formula	space group	case	theory	remark	result
diamond cubic Si	-	C substitutional adjacent to the Cr interstitial, net spin 5 μB at charge +1 and 4 μB at charge 0, in a metastable form at charge +1	HISS + one-dimensional multiphonon theory with HSE06 coupling	the pair isn't bound at some charges; the carrier changes its orbital on the way; a lower electronic state isn't ruled out; from an extrapolated curve; such values missed their lab check badly, and real capture can be far faster	electron trapping cross-section at 300 K, direct multiphonon mechanism, trap charge +1 before capture 2.2e-14 cm²
bixbyite In2O3	Ia-3	Ag on In's site, on the In site with 6 O neighbours at a mean 2.19 Å, net spin 1 μB at charge +1 and 0 μB at charge 0, in a metastable form at charge +1	HISS + one-dimensional multiphonon theory with HSE06 coupling	the host also self-traps holes; from an extrapolated curve; such values missed their lab check badly, and real capture can be far faster	hole capture cross-section σp at 300 K via direct multiphonon emission, defect charge q = 0 before capture 2.1e-15 cm²